RbYbI3 [Pnma] / r2SCAN and r2SCAN+rVV10 / static dielectric constant ε<sub>0</sub>: 6.6